compound	system	method	remark	⁹¹Zr quadrupole coupling constant C_Q [MHz]
m-zirconia	complex formed by an O interstitial and Cl at the O position, charge -2, spin 1/2, on the O site with 3 Zr at a mean 2.09 Å, about C1 symmetry, nucleus: Zr with 7 O at 2.05 to 2.28 Å, 5.63 Å from the atom with the most spin	r²SCAN on HSE06 geometries	not checked against measurements	-24.3